Simulation summary

crystal, space group, case, theory, remark, result
β-Si3N4, P63/m, "Y on Si's site, charge +1, spin 1, about Cs symmetry, nucleus: N with 2 Si at 1.78 Å, with the most spin", DFT-HSE06, -, a_iso(¹⁴N) 35.7 MHz; ¹⁴N anisotropic hyperfine constant b (A∥ = a + 2b) -19.0 MHz; ¹⁴N quadrupole coupling constant e²qQ/h -3.41 MHz; ηQ 0.16; atomic spin population (Voronoi partitioning) 1.476 electrons; s contribution to the site's PAW-sphere spin magnetisation 0.044 electrons
gallium nitride, -, "N(Ga), charge +1, spin 1/2, about C3v symmetry, nucleus: N with 3 N at 1.45 Å, part of the defect and with the most spin", r²SCAN on HSE06 geometries, in a test radical the isotropic part was over 25% off the all-electron value, a_iso(¹⁴N) 114 MHz; ¹⁴N anisotropic hyperfine constant b (A∥ = a + 2b) 28.1 MHz
hexagonal lanthanum oxide, -, "N(O), charge 0, spin 1/2, on the O site with 6 La at a mean 2.73 Å, about D3d symmetry, nucleus: N with 6 La at 2.76 to 2.77 Å and 6 O at 3.14 to 3.15 Å, part of the defect and with the most spin", DD-PBE0 on HSE06 geometries, -, a_iso(¹⁴N) 12.0 MHz; ¹⁴N anisotropic hyperfine constant b (A∥ = a + 2b) 35.6 MHz; ¹⁴N quadrupole coupling constant e²qQ/h 6.27 MHz; atomic spin population (Voronoi partitioning) 0.896 electrons
4H-silicon carbide, P6_3mc, "N(C)-V(Si), 4H polytype, charge -1, spin 1, on the hexagonal site of C and the quasi-cubic site of Si, about Cs symmetry, nucleus: N with 3 Si at 1.76 to 1.77 Å, part of the defect, 3.46 Å from the atom with the most spin", DFT-HSE06, -, a_iso(¹⁴N) -0.95 MHz; ¹⁴N anisotropic hyperfine constant b (A∥ = a + 2b) -0.02 MHz; ¹⁴N quadrupole coupling constant e²qQ/h -2.66 MHz; ηQ 0.10; atomic spin population (Voronoi partitioning) 0.002 electrons; s contribution to the site's PAW-sphere spin magnetisation -0.001 electrons
sinoite (disilicon dinitride oxide), -, "V(Si)-H(i), charge -2, spin 1/2, about C1 symmetry, nucleus: N with 2 Si at 1.69 to 1.70 Å, with the most spin", DFT-HSE06, -, a_iso(¹⁴N) 40.1 MHz; ¹⁴N anisotropic hyperfine constant b (A∥ = a + 2b) 36.9 MHz; ¹⁴N quadrupole coupling constant e²qQ/h 5.13 MHz; ηQ 0.64; atomic spin population (Voronoi partitioning) 0.787 electrons; s contribution to the site's PAW-sphere spin magnetisation 0.024 electrons
wurtzite AlN, P63mc, "Al on N's site, charge -1, spin 1/2, about Cs symmetry, nucleus: N with 4 Al at 1.85 to 1.93 Å, 3.33 Å from the atom with the most spin, mean of 2 alike", DFT-HSE06, -, a_iso(¹⁴N) 3.49 MHz; ¹⁴N anisotropic hyperfine constant b (A∥ = a + 2b) 0.85 MHz; atomic spin population (Voronoi partitioning) 0.014 electrons; s contribution to the site's PAW-sphere spin magnetisation 0.001 electrons; integrated p spin density inside the atomic PAW sphere 0.009 electrons
h-boron nitride, P6_3/mmc, "V(N)-H(i), at the measured lattice, charge -1, spin 1/2, about Cs symmetry, nucleus: N with 3 B at 1.45 to 1.58 Å, 1.58 Å from the atom with the most spin, mean of 2 alike", PBEsol on HSE06 geometries, -, a_iso(¹⁴N) -2.73 MHz; ¹⁴N anisotropic hyperfine constant b (A∥ = a + 2b) 0.36 MHz; ¹⁴N quadrupole coupling constant e²qQ/h 0.69 MHz; atomic spin population (Voronoi partitioning) 0.007 electrons
monoclinic HfO2, P21/c, "N on O's site next to N on O's site, charge +2, spin 1, on the O site with 3 Hf at a mean 2.08 Å and the O site with 3 Hf at a mean 2.08 Å, about C1 symmetry, nucleus: N with 1 N at 1.27 Å and 3 Hf at 2.26 to 2.35 Å, part of the defect, 1.27 Å from the atom with the most spin", r²SCAN on HSE06 geometries, in a test radical the isotropic part was over 25% off the all-electron value, a_iso(¹⁴N) 19.0 MHz; ¹⁴N anisotropic hyperfine constant b (A∥ = a + 2b) -9.75 MHz